DFT results

rev-vdW-DF2 predicts that the conversion of adsorbed Mo(CO)6 and adsorbed oxygen into adsorbed Mo(CO)5 and adsorbed CO2 on Mo(321) (remark: a lower path, on which other bonds change too, may exist) has a Mo-C distance in the transition state (breaking bond) of 3.39 Å, a C-O distance in the transition state (forming bond) of 1.69 Å, a magnitude of the transition state's imaginary frequency (rigid slab) of 393 cm-1, a net Bader charge on the adsorbate in the transition state of -4.15 e and a zero-point correction to the forward barrier of 0.03 eV.